First-principles data

Formula & Space group & Theory & Result \\
\hline
O3-NaTiS$_2$ & - & DFT-r2SCAN & intermediate-to-maximum principal plasma frequency ratio 1; ⟨ε$_2$^inter⟩ (λ = 800–2500 nm) 5.0; average C$_{abs}$/V of a small sphere in water (λ = 700–1350 nm) 11.8 μm² per μm³; average C$_{abs}$/V of a small sphere in water (λ = 400–700 nm) 3.9 μm² per μm³ \\
Rh$_4$IrGe$_3$ & Pbam & a learned potential, quasi-harmonic to first order, on a structure that the potential relaxed and DFT didn't & MLIP-predicted CLTE at T = 300 K, averaged over the three axes 8.5 ppm/°C; mean linear thermal expansion coefficient from 300 to 1000 K predicted by a machine-learning potential 8.8 ppm/°C; mean Grüneisen constant at 300 K using a machine-learned force field 1.86; MLIP-predicted isochoric thermal pressure coefficient at 300 K 5.20 MPa/K; α$_a$(300 K) from a machine-learned interatomic potential 12.2 ppm/°C; b-axis CTE at 300 K (ML potential) -3.7 ppm/°C \\